reaction Mo(PhEt)2* → Mo(cyclo[C(CHCH3)CHCHCHCHCH])(PhEt)* + H* on Mo(110) precovered with 4.6 O per nm², 1.75 nm² cell, PhEt: ethylbenzene | rev-vdW-DF2 | dTS(C-H), breaking bond 1.50 Å | magnitude of the imaginary vibrational wavenumber at the saddle point, slab kept rigid 838 cm-1 | net QTAIM charge on the adsorbate in the transition state -0.66 e | change in forward activation energy on including zero-point energy -0.15 eV
reaction Ru(PhEt)(chd)* → Ru(cyclo[C(CHCH3)CHCHCHCHCH])(chd)* + H* on Ru(10-11), PhEt: ethylbenzene, chd: 1,3-cyclohexadiene | rev-vdW-DF2 | dTS(C-H), breaking bond 1.45 Å | magnitude of the imaginary vibrational wavenumber at the saddle point, slab kept rigid 726 cm-1 | net QTAIM charge on the adsorbate in the transition state -0.35 e | change in forward activation energy on including zero-point energy -0.18 eV
the reaction C6H6* + O* → cyclo[CCHCHCHCHCH]* + OH* on Ir(111) | rev-vdW-DF2 | dTS(C-H), breaking bond 1.41 Å | forming H-O bond distance at the TS 1.31 Å | magnitude of the imaginary vibrational wavenumber at the saddle point, slab kept rigid 1679 cm-1 | net QTAIM charge on the adsorbate in the transition state -0.77 e | change in forward activation energy on including zero-point energy -0.16 eV
CH4_ad → CH3_ad + H_ad on TiSi2(021) (C49 phase, Si termination, axes b > c > a) | rev-vdW-DF2 (remark: the barrier may be too low, as DFT didn't follow the whole path) | dTS(C-H), breaking bond 1.70 Å | magnitude of the imaginary vibrational wavenumber at the saddle point, slab kept rigid 300 cm-1 | net QTAIM charge on the adsorbate in the transition state -0.77 e | change in forward activation energy on including zero-point energy -0.11 eV